First-principles data

When Sn5Ge4Pb3 [P3m1] is calculated with PET-OMAD-S (machine-learned potential), the formation energy from the elements is 0.14 eV atom⁻¹.